DFT results

With optB88-vdW//rev-vdW-DF2, we obtain for the reaction SiCl2I* → SiCl2* + I* on Si/Ti-terminated Ti5Si3(0001) (remark: not checked against measurements; the program warned about an electronic state) a reaction energy (each species adsorbed separately) of -1.48 eV.
Calculations on the reaction hfac* → CF2C(O)CHC(CF3)O* + F* on Al/Cu-terminated θ-CuAl2(101) (hfac: hexafluoroacetylacetonate) with rev-vdW-DF2 (remark: not checked against measurements; the surface itself rearranges) yield a reaction energy (each species adsorbed separately) of -1.23 eV.
Calculations on the splitting of surface-bound NiCl₂ into surface-bound NiCl and Cl on the Al/Ni-terminated (110) face of NiAl already carrying 12.8 adsorbed aluminum atoms per square nanometer (surface cell area 0.94 nm²) with optB88-vdW//rev-vdW-DF2 (remark: this method puts whole depositions too far uphill; it may split as it lands; the surface itself rearranges) yield a reaction energy (each species adsorbed separately) of 0.08 eV.
Calculations on the etch step SF6(g) → F and SF5, at the surface (SF6 breaking its S-F bond) on bare zinc-blende ZnS(110) (1.22 nm² cell) with HSE06-D3(BJ)//r2SCAN+rVV10 (remark: not checked against measurements; its electronic state is in doubt; other bonds change too) yield a reaction energy (from the separated reactants to the product) of 2.32 eV.
With optB88-vdW//rev-vdW-DF2, we obtain for the elementary step CH₃CH₂OH* → CH₃CHOH* + H* on N(CH₃)₂-covered Mo(110) with 4.5 preadsorbed N(CH₃)₂ per nm² (surface cell area 1.12 nm²) (remark: not checked against measurements; the layer rearranges into a higher form than its reference, and a lower one may exist) a reaction energy (each species adsorbed separately) of -0.12 eV.
Calculations on the decomposition of CH₃C(CH₂)NCHCH* into CH₂C(CH₂)NCHCH* and H* over Ni/Si-terminated NiSi(010) (lattice constants ordered b < a < c) with RPBE//rev-vdW-DF2 (remark: not checked against measurements) yield a reaction energy (each species adsorbed separately) of 0.11 eV.
Calculations on CH₂CF₂(a) → CHCF₂(a) + H(a) on the Rh(100) facet with optB88-vdW//rev-vdW-DF2 (remark: not checked against measurements) yield a reaction energy (each species adsorbed separately) of 0.04 eV.
With r2SCAN+rVV10//rev-vdW-DF2, we obtain for Al(CH₃)₃* + RuCl₄* → Al(CH₃)₃Cl* + RuCl₃* on RuAl(110) (Al/Ru termination) (remark: this method puts whole depositions too far uphill; the slab's lower magnetic state isn't used) a reaction energy (each species adsorbed separately) of 1.35 eV.
Calculations on the elementary step CHCHCCHCH* + * → CHCHCCH* + CH* on Ir(100) with RPBE//rev-vdW-DF2 (remark: not checked against measurements) yield a reaction energy (each species adsorbed separately) of -0.14 eV.
With RPBE//r2SCAN+rVV10, we obtain for the etch step *Ga + *NH2 + HBr(g) → *Ga-Br + NH3(g) (HBr turning NH2 into NH3; once the site has reacted with 1 HBr) on (101̄0)-oriented GaN with one Ga–OH bond per surface Ga and one N–H bond per surface N (0.99 nm² surface cell) (remark: not checked against measurements; other bonds change too) a reaction energy (from the separated reactants to the separated products) of 0.00 eV and a reaction energy (from the separated reactants to the separated products, at the best site found) of 0.21 eV.
With RPBE//rev-vdW-DF2, we obtain for the reaction CH3NCH* → CH2NCH* + H* on Si-terminated IrSi(011) (axes b < a < c) precovered with 7.6 Si per nm² (1.57 nm² cell) (remark: not checked against measurements) a reaction energy (each species adsorbed separately) of 0.37 eV.
Calculations on AlClI₂_ads → AlI₂_ads + Cl_ads on aluminum-terminated Ni₂Al₃(101̄1) with rev-vdW-DF2 (remark: this method puts whole depositions too far uphill) yield a reaction energy (each species adsorbed separately) of 0.08 eV.
Calculations on the etch step (*N)3Si(NH2) + HF(g) + NH3(g) → (*N)3SiF + NH3(g) + NH3(g) (HF replacing NH2, with NH3 as the proton's relay) on amorphous Si₃N₄ with NH₂ and NH surface densities of 4.3 and 4.3 nm⁻² (Si site, reactant r(Si-N) = 1.73, 1.73, 1.79, 1.79 Å, rupture of the 1.73 Å bond, A_cell = 1.16 nm²) with HSE06-D3(BJ)//r2SCAN+rVV10 (remark: not checked against measurements; its edge-sharing tetrahedra may be unusually reactive; one patch of a glass that a learned potential made; one site of one small amorphous model; the surface is metastable, as it has a lower form) yield a reaction energy (from the separated reactants to the separated products) of -0.97 eV, a reaction energy (from the separated reactants to the adsorbed products, before desorption) of -1.63 eV and a desorption energy of both gaseous products of 0.66 eV.
Calculations on the etch step *RuO3 + *Cl → RuO3Cl(g) (the Ru is an adatom, and takes Cl from the terrace) on Ru(101̄0) bearing 1.1 terrace Cl per nm² (0.92 nm² surface cell) with RPBE//r2SCAN+rVV10 (remark: not checked against measurements; its electronic state is in doubt; r2SCAN+rVV10's magnetism here may be an artefact) yield a reaction energy (to the adsorbed products, before desorption) of 0.26 eV.
With rev-vdW-DF2, we obtain for the reaction Zr(CH3NCH2)* → Zr* + CH3NCH2* on Al-terminated D023-ZrAl3(110) (remark: this method puts whole depositions too far uphill) a reaction energy (each species adsorbed separately) of 0.71 eV.
With r2SCAN+rVV10, we obtain for the reaction O-Mg(C5H5)* + N2H4 → O-Mg(NHNH2)* + CpH (co-reactant's ligand exchange; following O-H* + MgCp2 → O-Mg(C5H5)* + CpH; the grafted Mg is bonded to one O and one OH of the surface) on α-cristobalite SiO₂(101) at a hydroxyl coverage of 4.9 nm⁻² (one OH per silanol Si) (1.63 nm² supercell) (remark: not checked against measurements; other bonds change too) a reaction energy (from the separated reactants to the separated products) of 0.20 eV, a reaction energy (from the separated reactants to the adsorbed products, before desorption) of -0.57 eV and a desorption energy of the gaseous product of 0.77 eV.